Computed values

Q: What does rigid-ion Morse (force field) give for rutile SnO2 (P42/mnm) (-1% uniaxial strain along [100])?
A: The elastic strain energy is 0.665 meV per atom and the uniaxial tensile stress (negative in compression) is -1.766 GPa.

Q: What does MACE-MPA-0 (machine-learned potential) give for trigonal Zn3CdS4 (P3m1, trigonal) (uniaxial ε_[0001] = +2.4%, ε_⊥ = 0)?
A: The elastic strain energy is 4.654 meV per atom and the uniaxial tensile stress (negative in compression) is 2.827 GPa.

Q: What does PET-OMAD-S (machine-learned potential) give for Sc2YInO6 (R3) (+0.5% biaxial strain in the (0001) plane)?
A: The elastic strain energy is 0.562 meV per atom and the ⟨σ_∥⟩ (tension positive) is 1.499 GPa.

Task: estimate the PBEsol result for Sc5In2N7 (C2/m) (-1.6% biaxial strain in the (010) plane).
Answer: elastic strain energy 8.762 meV per atom and ⟨σ_∥⟩ (tension positive) -7.567 GPa

Q: What does PBE give for Ge3N4 (I-43d) (-0.75% biaxial strain in the (110) plane)?
A: The elastic strain energy is 1.712 meV per atom and the ⟨σ_∥⟩ (tension positive) is -2.960 GPa.

Task: estimate the PBE result for trigonal Ga2InAlO6 (P-3m1, trigonal) ((10-10) biaxial strain, ε = +1.5%).
Answer: elastic strain energy 3.395 meV per atom and ⟨σ_∥⟩ (tension positive) 3.445 GPa

Task: estimate the Stillinger-Weber (force field) result for monoclinic Hg3CdSe2Te2 (Pm, monoclinic) ((001) biaxial strain, ε = -1.2%).
Answer: elastic strain energy 2.190 meV per atom and ⟨σ_∥⟩ (tension positive) -0.957 GPa

Q: What does r²SCAN give for a sheet of HfSTe (+1.5% biaxial strain in its plane)?
A: The elastic strain energy is 5.621 meV per atom and the average in-plane stress σ_2D (+ tensile, − compressive) is 1.598 N/m.

Q: What does PBEsol give for orthorhombic WHfO5 (Pmm2, orthorhombic) ((001) biaxial strain, ε = -1%)?
A: The elastic strain energy is 4.496 meV per atom and the ⟨σ_∥⟩ (tension positive) is -4.853 GPa.

Q: What does PBEsol+D3(BJ) give for hexagonal Cd2SSe (P-6m2, hexagonal) ((0001) biaxial strain, ε = -1.2%)?
A: The elastic strain energy is 2.384 meV per atom and the ⟨σ_∥⟩ (tension positive) is -1.550 GPa.

Q: What does MACE-MPA-0 (machine-learned potential) give for tetragonal Ti2ZrN3 (I4/mmm, tetragonal) (-3% strain applied along the [100] axis)?
A: The elastic strain energy is 10.21 meV per atom and the uniaxial tensile stress (negative in compression) is -10.38 GPa.

Q: What does PET-MAD-S 1.6 (machine-learned potential) give for orthorhombic ZnSiN2 (Pna21) (+2% biaxial strain in the (010) plane, other dimensions held)?
A: The elastic strain energy is 12.12 meV per atom and the ⟨σ_∥⟩ (tension positive) is 9.067 GPa.